First-principles data

r²SCAN-L gives rhombohedral V-Cr-Sn compound V3Cr3Sn2 (No. 155) (1 + 1 superlattice) (remark: doubtful: it includes the strain energy of another functional's geometry) a formation energy of 0.09 eV/atom.
PET-OMAD-S (machine-learned potential) gives hexagonal Au-In compound AuIn2 (No. 194) a formation energy of -0.10 eV/atom. When AuIn2 (Fm-3m) is measured, the formation enthalpy is -18 kcal/mol (298.15 K).
HSE06 gives cubic ruthenium germanide (RuGe) (No. 221) a formation energy of -0.41 eV/atom.
RPA@r²SCAN gives tetragonal Hf-Pd-Ru-Cu compound HfPdRuCu (No. 123) (1 + 1 superlattice) a formation energy of -0.50 eV/atom.
PET-OMat-S (machine-learned potential) gives MoSi2-type Au2Al a formation energy of -0.32 eV/atom. Experiment gives Au2Al (γ) a formation enthalpy of -104.7 kJ/mol.
PBEsol predicts that monoclinic ordered NiZr0.5Ti0.5 (No. 6) (3 + 3 superlattice) has a formation energy of -0.41 eV/atom.
PET-MAD-S 1.6 (machine-learned potential) gives orthorhombic barium copper germanide (BaCuGe2) (No. 63) a formation energy of -0.44 eV/atom.
vdW-DF2 predicts that orthorhombic palladium copper silver antimonide (Pd3CuAgSb) (No. 51) (2 + 2 superlattice) (remark: doubtful: it includes the strain energy of another functional's geometry) has a formation energy of 0.04 eV/atom.
MACE-MPA-0 (machine-learned potential) gives cubic Mo-Mn-Fe-Ga compound MoMnFeGa (No. 216) a formation energy of -0.09 eV/atom.
r2SCAN predicts that tetragonal ordered Co3Al0.5Ga0.5 (No. 123) (1 + 1 superlattice) (remark: doubtful) has a formation energy of -0.14 eV/atom.
SG4 gives In2SeS (P4/nmm) (4 + 4 superlattice) a formation energy of -0.40 eV/atom.
HSE06 gives Na4SiGeO6 (Cm) (1 + 1 superlattice) a formation energy of -2.17 eV/atom.
MACE-MPA-0 (machine-learned potential) gives inverse Heusler Mn2CoSi a formation energy of -0.40 eV/atom.
HSE06 gives tetragonal barium silver arsenide (BaAg2As2) (No. 139) (remark: doubtful: it includes the strain energy of another functional's geometry) a formation energy of -0.58 eV/atom.
PBEsol predicts that Ta2WAl (P4/mmm) has a formation energy of -0.11 eV/atom.
r2SCAN predicts that FeCoGaGe (P4/nmm) (1 + 1 superlattice) (remark: doubtful: it includes the strain energy of another functional's geometry) has a formation energy of 0.06 eV/atom.